DFT results

At the AM05 level, Ag2Ga2TeSe3 (space group Fmm2) shows an average volume per atom of 26.7 Å³ per atom.

According to DFT-PBEsol, CdHfN2 (space group P3m1) has an average volume per atom of 13.4 Å³ per atom.

At the DFT-PBEsol level, Ba6Au2Al (space group Fmmm) shows an average volume per atom of 39.9 Å³ per atom.

At the AM05 level, Hf2TaZr3GaBi2 (space group Amm2) shows an average volume per atom of 21.3 Å³ per atom.

At the DFT (r2SCAN) level, HfNbPd (space group P4/nmm) shows an average volume per atom of 18.1 Å³ per atom.

According to DFT (r2SCAN), Ca6SeTeS4 (space group C2) has an average volume per atom of 25.2 Å³ per atom.

At the DFT-PBEsol level, HfZr3Ta2W2Si4 (space group Pm) shows an average volume per atom of 16.9 Å³ per atom.

At the DFT-PBEsol level, YBi3Mo4N12 (space group C2) shows an average volume per atom of 15.4 Å³ per atom.

According to rVV10, Te4BiAs3Cl4 (space group Cm) has an average volume per atom of 29.2 Å³ per atom.

At the DFT (r2SCAN) level, CrAu4 (space group I4/m) shows an average volume per atom of 17.2 Å³ per atom.

According to PET-OMat-S (machine-learned potential), V3Cr5 (space group P4/mmm) has an average volume per atom of 12.1 Å³ per atom.

At the DFT-PBEsol level, Nb4Co3Ir (space group Pm) (remark: doubtful: it relaxed to a cell whose proportions differ from the given one's by over 8%) shows an average volume per atom of 14.4 Å³ per atom.